Within transition-state theory with Eckart tunneling on ωB97M-V//ωB97X-D3(BJ), BBr(OCH$_{3}$)$_{2}$ + CH$_{3}$OH → B(OCH$_{3}$)$_{3}$ + HBr (gas-phase protonolysis) (remark: this method missed its lab check on rates; overstated, as the saddle lies below the reactants) is found to have a log10(k$_{∞}$/cm³ molecule⁻¹ s⁻¹) at 100 °C of -15.7, a log10(k$_{∞}$/cm³ molecule⁻¹ s⁻¹) at 200 °C of -15.6, a log10(k$_{∞}$/cm³ molecule⁻¹ s⁻¹) at 300 °C of -15.5 and a log10(k$_{∞}$/cm³ molecule⁻¹ s⁻¹) at 400 °C of -15.3. the metathesis reaction SnCl$_{2}$ + SiH$_{2}$Cl$_{2}$ → SnHCl + SiHCl$_{3}$ in the gas phase was studied in transition-state theory with Eckart tunneling on r²SCAN-D4//ωB97X-D3(BJ) (remark: not checked against measurements), where its log10(k$_{∞}$/cm³ molecule⁻¹ s⁻¹) at 100 °C equals -22.1, its log10(k$_{∞}$/cm³ molecule⁻¹ s⁻¹) at 200 °C equals -20.6, its log10(k$_{∞}$/cm³ molecule⁻¹ s⁻¹) at 300 °C equals -19.6 and its log10(k$_{∞}$/cm³ molecule⁻¹ s⁻¹) at 400 °C equals -18.9. the metathesis reaction SiBr$_{4}$ + BCl$_{3}$ → SiBr$_{3}$Cl + BBrCl$_{2}$ in the gas phase was studied in transition-state theory with Eckart tunneling on PBE0-D3(BJ)//ωB97X-D3(BJ) (remark: not checked against measurements), where its log10(k$_{∞}$/cm³ molecule⁻¹ s⁻¹) at 100 °C equals -33.0, its log10(k$_{∞}$/cm³ molecule⁻¹ s⁻¹) at 200 °C equals -29.1, its log10(k$_{∞}$/cm³ molecule⁻¹ s⁻¹) at 300 °C equals -26.6 and its log10(k$_{∞}$/cm³ molecule⁻¹ s⁻¹) at 400 °C equals -24.7. Within transition-state theory with Eckart tunneling on ωB97M-V//ωB97X-D3(BJ), the gas-phase abstraction Ru(CH2CHCHCH2)(PhEt) + NH2 → Ru(cyclo[C(CHCH3)CHCHCHCHCH])(CH2CHCHCH2) + NH3 (PhEt: ethylbenzene) (remark: not checked against measurements) is found to have a log10(k$_{∞}$/cm³ molecule⁻¹ s⁻¹) at 100 °C of -15.9, a log10(k$_{∞}$/cm³ molecule⁻¹ s⁻¹) at 200 °C of -15.5, a log10(k$_{∞}$/cm³ molecule⁻¹ s⁻¹) at 300 °C of -15.1 and a log10(k$_{∞}$/cm³ molecule⁻¹ s⁻¹) at 400 °C of -14.8. the gas-phase abstraction Mo((CH3)3CN)2Cl2 + SiCl3 → Mo((CH3)3CN)2Cl + SiCl4 was studied in transition-state theory with Eckart tunneling on ωB97M-V//ωB97X-D3(BJ) (remark: not checked against measurements; overstated, as the saddle lies below the reactants), where its log10(k$_{∞}$/cm³ molecule⁻¹ s⁻¹) at 100 °C equals -16.4, its log10(k$_{∞}$/cm³ molecule⁻¹ s⁻¹) at 200 °C equals -16.3, its log10(k$_{∞}$/cm³ molecule⁻¹ s⁻¹) at 300 °C equals -16.2 and its log10(k$_{∞}$/cm³ molecule⁻¹ s⁻¹) at 400 °C equals -16.2. Within transition-state theory with Eckart tunneling on r²SCAN-D4//ωB97X-D3(BJ), the gas-phase abstraction W((CH3)3CN)2(N(CH3)2)2 + H → W(CH3C(CH2)(CH3)N)((CH3)3CN)(N(CH3)2)2 + H2 (remark: not checked against measurements) is found to have a log10(k$_{∞}$/cm³ molecule⁻¹ s⁻¹) at 100 °C of -11.6, a log10(k$_{∞}$/cm³ molecule⁻¹ s⁻¹) at 200 °C of -11.3, a log10(k$_{∞}$/cm³ molecule⁻¹ s⁻¹) at 300 °C of -11.0 and a log10(k$_{∞}$/cm³ molecule⁻¹ s⁻¹) at 400 °C of -10.8. Within transition-state theory with Eckart tunneling on ωB97M-V//ωB97X-D3(BJ), the gas-phase abstraction Ti(N(CH3)2)2Cl2 + OH → Ti(CH3NCH2)(N(CH3)2)Cl2 + H2O (remark: not checked against measurements; in ωB97M-V at 300 °C it's limited by collisions, so only an upper bound; overstated, as the saddle lies below the reactants) is found to have a log10(k$_{∞}$/cm³ molecule⁻¹ s⁻¹) at 100 °C of -9.3, a log10(k$_{∞}$/cm³ molecule⁻¹ s⁻¹) at 200 °C of -9.2, a log10(k$_{∞}$/cm³ molecule⁻¹ s⁻¹) at 300 °C of -9.2 and a log10(k$_{∞}$/cm³ molecule⁻¹ s⁻¹) at 400 °C of -9.1. Within transition-state theory with Eckart tunneling on PBE0-D3(BJ)//ωB97X-D3(BJ), GaHF$_{2}$ + H$_{2}$ → GaH$_{2}$F + HF (gas-phase protonolysis) (remark: the same calculation in ωB97M-V missed its lab check on rates) is found to have a log10(k$_{∞}$/cm³ molecule⁻¹ s⁻¹) at 100 °C of -24.6, a log10(k$_{∞}$/cm³ molecule⁻¹ s⁻¹) at 200 °C of -21.9, a log10(k$_{∞}$/cm³ molecule⁻¹ s⁻¹) at 300 °C of -20.1 and a log10(k$_{∞}$/cm³ molecule⁻¹ s⁻¹) at 400 °C of -18.8. Within transition-state theory with Eckart tunneling on PW6B95-D3(BJ)//ωB97X-D3(BJ), the metathesis reaction RuOF$_{4}$ + SiH$_{2}$Cl$_{2}$ → RuH(O)F$_{3}$ + SiHCl$_{2}$F in the gas phase (remark: not checked against measurements) is found to have a log10(k$_{∞}$/cm³ molecule⁻¹ s⁻¹) at 100 °C of -21.0, a log10(k$_{∞}$/cm³ molecule⁻¹ s⁻¹) at 200 °C of -19.7, a log10(k$_{∞}$/cm³ molecule⁻¹ s⁻¹) at 300 °C of -18.8 and a log10(k$_{∞}$/cm³ molecule⁻¹ s⁻¹) at 400 °C of -18.2. Within transition-state theory with Eckart tunneling on PBE0-D3(BJ)//ωB97X-D3(BJ), the gas-phase ligand exchange Cu(dmap)2 + AlCl3 → Cu(dmap)Cl + Al(dmap)Cl2 (dmap: 1-dimethylamino-2-propoxide) (remark: not checked against measurements; in ωB97M-V at 300 °C it's limited by collisions, so only an upper bound; overstated, as the saddle lies below the reactants; the pair may be trapped as a complex) is found to have a log10(k$_{∞}$/cm³ molecule⁻¹ s⁻¹) at 100 °C of -9.6, a log10(k$_{∞}$/cm³ molecule⁻¹ s⁻¹) at 200 °C of -9.6, a log10(k$_{∞}$/cm³ molecule⁻¹ s⁻¹) at 300 °C of -9.5 and a log10(k$_{∞}$/cm³ molecule⁻¹ s⁻¹) at 400 °C of -9.5. Within transition-state theory with Eckart tunneling on PBE0-D3(BJ)//ωB97X-D3(BJ) (ωB97X-V for some structures), the gas-phase insertion reaction of SiF₂ with RuCl₂(CO)₃ giving Ru(SiClF₂)Cl(CO)₃ (remark: the same calculation in ωB97M-V missed its lab check on rates; in ωB97M-V at 300 °C it's limited by collisions, so only an upper bound; part of the path wasn't followed, so the barrier may be higher; overstated, as the saddle lies below the reactants; may be far slower at low pressure) is found to have a log10(k$_{∞}$/cm³ molecule⁻¹ s⁻¹) at 100 °C of -9.5, a log10(k$_{∞}$/cm³ molecule⁻¹ s⁻¹) at 200 °C of -9.5, a log10(k$_{∞}$/cm³ molecule⁻¹ s⁻¹) at 300 °C of -9.4 and a log10(k$_{∞}$/cm³ molecule⁻¹ s⁻¹) at 400 °C of -9.4. the vapor-phase abstraction reaction of Zn(C$_{2}$H$_{5}$)$_{2}$ with oxygen atoms producing Zn(C$_{2}$H$_{4}$)(C$_{2}$H$_{5}$) and OH was studied in transition-state theory with Eckart tunneling on PW6B95-D3(BJ)//ωB97X-D3(BJ) (remark: in ωB97M-V at 300 °C it's limited by collisions, so only an upper bound; overstated, as the saddle lies below the reactants; the pair may be trapped as a complex), where its log10(k$_{∞}$/cm³ molecule⁻¹ s⁻¹) at 100 °C equals -9.2, its log10(k$_{∞}$/cm³ molecule⁻¹ s⁻¹) at 200 °C equals -9.2, its log10(k$_{∞}$/cm³ molecule⁻¹ s⁻¹) at 300 °C equals -9.1 and its log10(k$_{∞}$/cm³ molecule⁻¹ s⁻¹) at 400 °C equals -9.1. Within transition-state theory with Eckart tunneling on PW6B95-D3(BJ)//ωB97X-D3(BJ), the gas-phase ligand exchange Cu(iPr-amd) + SiH2Cl2 → CuH + SiHCl2N(C(CH3)(NCH(CH3)2))(CH(CH3)2) (iPr-amd: N,N'-diisopropylacetamidinate) (remark: not checked against measurements; overstated, as the saddle lies below the reactants) is found to have a log10(k$_{∞}$/cm³ molecule⁻¹ s⁻¹) at 100 °C of -15.3, a log10(k$_{∞}$/cm³ molecule⁻¹ s⁻¹) at 200 °C of -15.5, a log10(k$_{∞}$/cm³ molecule⁻¹ s⁻¹) at 300 °C of -15.6 and a log10(k$_{∞}$/cm³ molecule⁻¹ s⁻¹) at 400 °C of -15.6. the gas-phase ligand exchange Mo(CH2CHCH2)Cp(CO)2 + SiCl4 → MoCpCl(CO)2 + SiCl3CH2CHCH2 was studied in transition-state theory with Eckart tunneling on r²SCAN-D4//ωB97X-D3(BJ) (remark: not checked against measurements; part of the path wasn't followed, so the barrier may be higher), where its log10(k$_{∞}$/cm³ molecule⁻¹ s⁻¹) at 100 °C equals -38.9, its log10(k$_{∞}$/cm³ molecule⁻¹ s⁻¹) at 200 °C equals -34.0, its log10(k$_{∞}$/cm³ molecule⁻¹ s⁻¹) at 300 °C equals -30.8 and its log10(k$_{∞}$/cm³ molecule⁻¹ s⁻¹) at 400 °C equals -28.5. Within transition-state theory with Eckart tunneling on PBE0-D3(BJ)//ωB97X-D3(BJ), the gas-phase reaction Ta(N(CH$_{3}$)$_{2}$)5 + BH$_{3}$ → TaH(N(CH$_{3}$)$_{2}$)4 + BH$_{2}$N(CH$_{3}$)$_{2}$ (remark: not checked against measurements; in ωB97M-V at 300 °C it's limited by collisions, so only an upper bound; overstated, as the saddle lies below the reactants) is found to have a log10(k$_{∞}$/cm³ molecule⁻¹ s⁻¹) at 100 °C of -9.2, a log10(k$_{∞}$/cm³ molecule⁻¹ s⁻¹) at 200 °C of -9.2, a log10(k$_{∞}$/cm³ molecule⁻¹ s⁻¹) at 300 °C of -9.1 and a log10(k$_{∞}$/cm³ molecule⁻¹ s⁻¹) at 400 °C of -9.1. the gas-phase abstraction Ru(C6H6)(chd) + Br → Ru(cyclo[CH2CHCHCHCHCH])(C6H6) + HBr (chd: 1,3-cyclohexadiene) was studied in transition-state theory with Eckart tunneling on ωB97M-V//ωB97X-D3(BJ) (remark: not checked against measurements; overstated, as the saddle lies below the reactants; the pair may be trapped as a complex), where its log10(k$_{∞}$/cm³ molecule⁻¹ s⁻¹) at 100 °C equals -10.5, its log10(k$_{∞}$/cm³ molecule⁻¹ s⁻¹) at 200 °C equals -11.0, its log10(k$_{∞}$/cm³ molecule⁻¹ s⁻¹) at 300 °C equals -11.2 and its log10(k$_{∞}$/cm³ molecule⁻¹ s⁻¹) at 400 °C equals -11.4. Within transition-state theory with Eckart tunneling on PBE0-D3(BJ)//ωB97X-D3(BJ), the gas-phase insertion reaction of GeH₂ with RhCl₃ giving Rh(GeH₂Cl)Cl₂ (remark: the same calculation in ωB97M-V missed its lab check on rates; in ωB97M-V at 300 °C it's limited by collisions, so only an upper bound; a ground state's spin is unsure; needs a change of spin, so may be far slower; overstated, as the saddle lies below the reactants; may be far slower at low pressure) is found to have a log10 of the HPL rate coefficient (cm³ molecule⁻¹ s⁻¹) on the singlet PES at 100 °C of -9.5, a log10 of the HPL rate coefficient (cm³ molecule⁻¹ s⁻¹) on the singlet PES at 200 °C of -9.5, a log10 of the HPL rate coefficient (cm³ molecule⁻¹ s⁻¹) on the singlet PES at 300 °C of -9.4 and a log10 of the HPL rate coefficient (cm³ molecule⁻¹ s⁻¹) on the singlet PES at 400 °C of -9.4. the vapor-phase abstraction reaction of GeH$_{4}$ with oxygen atoms producing GeH$_{3}$ and OH was studied in transition-state theory with Eckart tunneling on PW6B95-D3(BJ)//ωB97X-D3(BJ), where its log10(k$_{∞}$/cm³ molecule⁻¹ s⁻¹) at 100 °C equals -9.6, its log10(k$_{∞}$/cm³ molecule⁻¹ s⁻¹) at 200 °C equals -9.7, its log10(k$_{∞}$/cm³ molecule⁻¹ s⁻¹) at 300 °C equals -9.8 and its log10(k$_{∞}$/cm³ molecule⁻¹ s⁻¹) at 400 °C equals -9.8. the gas-phase silylation Cu(dmap)2 + SiH2Cl2 → Cu(SiHCl2)(dmap) + Hdmap (Hdmap: 1-dimethylamino-2-propanol, dmap: 1-dimethylamino-2-propoxide) was studied in transition-state theory with Eckart tunneling on r²SCAN-D4//ωB97X-D3(BJ) (remark: not checked against measurements), where its log10(k$_{∞}$/cm³ molecule⁻¹ s⁻¹) at 100 °C equals -23.8, its log10(k$_{∞}$/cm³ molecule⁻¹ s⁻¹) at 200 °C equals -22.1, its log10(k$_{∞}$/cm³ molecule⁻¹ s⁻¹) at 300 °C equals -21.0 and its log10(k$_{∞}$/cm³ molecule⁻¹ s⁻¹) at 400 °C equals -20.3. Within transition-state theory with Eckart tunneling on ωB97M-V//ωB97X-D3(BJ), the bimolecular gas-phase abstraction step NH$_{2}$ + Ga(CH$_{3}$)$_{3}$ → NH$_{3}$ + Ga(CH$_{2}$)(CH$_{3}$)$_{2}$ is found to have a log10(k$_{∞}$/cm³ molecule⁻¹ s⁻¹) at 100 °C of -15.8, a log10(k$_{∞}$/cm³ molecule⁻¹ s⁻¹) at 200 °C of -15.3, a log10(k$_{∞}$/cm³ molecule⁻¹ s⁻¹) at 300 °C of -14.9 and a log10(k$_{∞}$/cm³ molecule⁻¹ s⁻¹) at 400 °C of -14.6. Within transition-state theory with Eckart tunneling on r²SCAN-D4//ωB97X-D3(BJ), SiHCl(NH$_{2}$)$_{2}$ + NH$_{3}$ → SiH(NH$_{2}$)$_{3}$ + HCl (gas-phase protonolysis) (remark: the same calculation in ωB97M-V missed its lab check on rates) is found to have a log10(k$_{∞}$/cm³ molecule⁻¹ s⁻¹) at 100 °C of -17.5, a log10(k$_{∞}$/cm³ molecule⁻¹ s⁻¹) at 200 °C of -16.9, a log10(k$_{∞}$/cm³ molecule⁻¹ s⁻¹) at 300 °C of -16.4 and a log10(k$_{∞}$/cm³ molecule⁻¹ s⁻¹) at 400 °C of -16.1. Within transition-state theory with Eckart tunneling on CCSD(T)//ωB97X-D3(BJ), the gas-phase protolysis Al(CH3)(OH)Cl + H2O → Al(OH)2Cl + CH4 (remark: the same calculation in ωB97M-V missed its lab check on rates) is found to have a log10(k$_{∞}$/cm³ molecule⁻¹ s⁻¹) at 100 °C of -13.9, a log10(k$_{∞}$/cm³ molecule⁻¹ s⁻¹) at 200 °C of -13.8, a log10(k$_{∞}$/cm³ molecule⁻¹ s⁻¹) at 300 °C of -13.7 and a log10(k$_{∞}$/cm³ molecule⁻¹ s⁻¹) at 400 °C of -13.6. Within transition-state theory with Eckart tunneling on CCSD(T)//ωB97X-D3(BJ), the gas-phase addition reaction of MoOCl$_{3}$ with SiH$_{2}$Cl$_{2}$ giving Mo(SiH$_{2}$ClO)Cl$_{4}$ (remark: not checked against measurements; may be far slower at low pressure; its basis overbinds saddles with such heavy atoms, so the barrier is probably too low) is found to have a log10(k$_{∞}$/cm³ molecule⁻¹ s⁻¹) at 100 °C of -25.3, a log10(k$_{∞}$/cm³ molecule⁻¹ s⁻¹) at 200 °C of -23.3, a log10(k$_{∞}$/cm³ molecule⁻¹ s⁻¹) at 300 °C of -21.9 and a log10(k$_{∞}$/cm³ molecule⁻¹ s⁻¹) at 400 °C of -21.0. the metathesis reaction VOCl$_{3}$ + SiH$_{2}$I$_{2}$ → VOCl$_{2}$I + SiH$_{2}$ClI in the gas phase was studied in transition-state theory with Eckart tunneling on PW6B95-D3(BJ)//ωB97X-D3(BJ) (remark: not checked against measurements), where its log10(k$_{∞}$/cm³ molecule⁻¹ s⁻¹) at 100 °C equals -27.5, its log10(k$_{∞}$/cm³ molecule⁻¹ s⁻¹) at 200 °C equals -25.0, its log10(k$_{∞}$/cm³ molecule⁻¹ s⁻¹) at 300 °C equals -23.3 and its log10(k$_{∞}$/cm³ molecule⁻¹ s⁻¹) at 400 °C equals -22.1. SiI$_{2}$(OCH$_{3}$)$_{2}$ + HI → SiI$_{3}$OCH$_{3}$ + CH$_{3}$OH (gas-phase protonolysis) was studied in transition-state theory with Eckart tunneling on PW6B95-D3(BJ)//ωB97X-D3(BJ) (remark: the same calculation in ωB97M-V missed its lab check on rates), where its log10(k$_{∞}$/cm³ molecule⁻¹ s⁻¹) at 100 °C equals -25.9, its log10(k$_{∞}$/cm³ molecule⁻¹ s⁻¹) at 200 °C equals -23.4, its log10(k$_{∞}$/cm³ molecule⁻¹ s⁻¹) at 300 °C equals -21.8 and its log10(k$_{∞}$/cm³ molecule⁻¹ s⁻¹) at 400 °C equals -20.6. Within transition-state theory with Eckart tunneling on ωB97M-V//ωB97X-D3(BJ), the gas-phase protolysis Ru(Me-amd)2(CO)2 + H2O2 → Ru(Me-amd)(OOH)(CO)2 + HMe-amd (HMe-amd: N,N'-dimethylacetamidine, Me-amd: N,N'-dimethylacetamidinate) (remark: this method missed its lab check on rates) is found to have a log10(k$_{∞}$/cm³ molecule⁻¹ s⁻¹) at 100 °C of -19.2, a log10(k$_{∞}$/cm³ molecule⁻¹ s⁻¹) at 200 °C of -18.3, a log10(k$_{∞}$/cm³ molecule⁻¹ s⁻¹) at 300 °C of -17.7 and a log10(k$_{∞}$/cm³ molecule⁻¹ s⁻¹) at 400 °C of -17.2. Within transition-state theory with Eckart tunneling on ωB97M-V//ωB97X-D3(BJ), the gas-phase ligand exchange Ru(dmpd)2 + AlCl3 → Ru(dmpd)Cl + Al(dmpd)Cl2 (dmpd: 2,4-dimethylpentadienyl) (remark: not checked against measurements; in ωB97M-V at 300 °C it's limited by the products' separation, so only an upper bound; overstated, as the saddle lies below the reactants) is found to have a log10(k$_{∞}$/cm³ molecule⁻¹ s⁻¹) at 100 °C of -26.4, a log10(k$_{∞}$/cm³ molecule⁻¹ s⁻¹) at 200 °C of -22.4, a log10(k$_{∞}$/cm³ molecule⁻¹ s⁻¹) at 300 °C of -19.7 and a log10(k$_{∞}$/cm³ molecule⁻¹ s⁻¹) at 400 °C of -17.9. the reaction of W(OH)F₅ with H₂O to form W(OH)₂F₄ and HF in the gas phase was studied in transition-state theory with Eckart tunneling on CCSD(T)//ωB97X-D3(BJ) (remark: the same calculation in ωB97M-V missed its lab check on rates; its basis overbinds saddles with such heavy atoms, so the barrier is probably too low), where its log10(k$_{∞}$/cm³ molecule⁻¹ s⁻¹) at 100 °C equals -23.4, its log10(k$_{∞}$/cm³ molecule⁻¹ s⁻¹) at 200 °C equals -21.6, its log10(k$_{∞}$/cm³ molecule⁻¹ s⁻¹) at 300 °C equals -20.4 and its log10(k$_{∞}$/cm³ molecule⁻¹ s⁻¹) at 400 °C equals -19.5. SnCl$_{2}$I$_{2}$ + HI → SnClI$_{3}$ + HCl (gas-phase protonolysis) was studied in transition-state theory with Eckart tunneling on CCSD(T)//ωB97X-D3(BJ) (remark: the same calculation in ωB97M-V missed its lab check on rates; its basis overbinds saddles with such heavy atoms, so the barrier is probably too low), where its log10(k$_{∞}$/cm³ molecule⁻¹ s⁻¹) at 100 °C equals -24.6, its log10(k$_{∞}$/cm³ molecule⁻¹ s⁻¹) at 200 °C equals -22.3, its log10(k$_{∞}$/cm³ molecule⁻¹ s⁻¹) at 300 °C equals -20.8 and its log10(k$_{∞}$/cm³ molecule⁻¹ s⁻¹) at 400 °C equals -19.7. Ga(CH$_{3}$)(OH)$_{2}$ + H$_{2}$O → Ga(OH)$_{3}$ + CH$_{4}$ (gas-phase protonolysis) was studied in transition-state theory with Eckart tunneling on PW6B95-D3(BJ)//ωB97X-D3(BJ) (remark: the same calculation in ωB97M-V missed its lab check on rates), where its log10(k$_{∞}$/cm³ molecule⁻¹ s⁻¹) at 100 °C equals -23.6, its log10(k$_{∞}$/cm³ molecule⁻¹ s⁻¹) at 200 °C equals -21.6, its log10(k$_{∞}$/cm³ molecule⁻¹ s⁻¹) at 300 °C equals -20.1 and its log10(k$_{∞}$/cm³ molecule⁻¹ s⁻¹) at 400 °C equals -19.1. Within transition-state theory with Eckart tunneling on CCSD(T)//ωB97X-D3(BJ), the metathesis reaction RuOF$_{4}$ + Al(CH$_{3}$)$_{2}$Cl → RuOClF$_{3}$ + Al(CH$_{3}$)$_{2}$F in the gas phase (remark: not checked against measurements; overstated, as the saddle lies below the reactants; its basis overbinds saddles with such heavy atoms, so the barrier is probably too low) is found to have a log10(k$_{∞}$/cm³ molecule⁻¹ s⁻¹) at 100 °C of -9.8, a log10(k$_{∞}$/cm³ molecule⁻¹ s⁻¹) at 200 °C of -10.6, a log10(k$_{∞}$/cm³ molecule⁻¹ s⁻¹) at 300 °C of -11.3 and a log10(k$_{∞}$/cm³ molecule⁻¹ s⁻¹) at 400 °C of -11.8. Within transition-state theory with Eckart tunneling on CCSD(T)//ωB97X-D3(BJ), the gas-phase addition reaction of OsO$_{4}$ with H$_{2}$S giving OsO$_{3}$(OH)(SH) (remark: not checked against measurements; may be far slower at low pressure; its basis overbinds saddles with such heavy atoms, so the barrier is probably too low) is found to have a log10(k$_{∞}$/cm³ molecule⁻¹ s⁻¹) at 100 °C of -28.5, a log10(k$_{∞}$/cm³ molecule⁻¹ s⁻¹) at 200 °C of -25.3, a log10(k$_{∞}$/cm³ molecule⁻¹ s⁻¹) at 300 °C of -23.1 and a log10(k$_{∞}$/cm³ molecule⁻¹ s⁻¹) at 400 °C of -21.5.